Computed values

r²SCAN+D3(BJ) predicts that monoclinic Bi6S2Se2Te5 in C2/m has a lowest optical phonon frequency at Γ (imaginary shown as negative) of 35.02 1/cm. GGA-PBEsol gives TiNb2AlC3 in R3m a lowest optical phonon frequency at Γ (imaginary shown as negative) of 63.41 1/cm. PET-OMAD-S (machine-learned potential) predicts that orthorhombic ZrTaAu8 in Cmmm has a lowest optical phonon frequency at Γ (imaginary shown as negative) of 61.96 1/cm. PET-OMat-S (machine-learned potential) gives Ba3FeBi2O9 in P-3m1 (+6.75% shear strain between [11-20] and [1-100]) a lowest optical phonon frequency at Γ (imaginary shown as negative) of 34.16 1/cm. r2SCAN meta-GGA gives tetragonal MgSe in P4_2/mnm a lowest optical phonon frequency at Γ (imaginary shown as negative) of 27.16 1/cm, an average high-frequency dielectric constant of 4.070, a zero-frequency electronic refractive index (directional average) of 2.018 and an extraordinary minus ordinary refractive index of -0.003. As measured, MgSe (halite type, Fm-3m) has a refractive index of 2.48 (at 589 nm). As measured, MgSe (rock-salt, Fm-3m) has an electronic permittivity of 5.95. PET-OMat-S (machine-learned potential) predicts that trigonal YSc3In2N6 in P3m1 (+4.5% (10-10) biaxial strain, out-of-plane dimension fixed) has a lowest optical phonon frequency at Γ (imaginary shown as negative) of 46.46 1/cm. r2SCAN meta-GGA gives rhombohedral KTlI2 in R3m a lowest optical phonon frequency at Γ (imaginary shown as negative) of 39.85 1/cm, an average high-frequency dielectric constant of 3.665, a zero-frequency electronic refractive index (directional average) of 1.914 and an extraordinary minus ordinary refractive index of -0.006. r2SCAN meta-GGA gives orthorhombic LiInSeS in I2_12_12_1 a lowest optical phonon frequency at Γ (imaginary shown as negative) of 76.66 1/cm.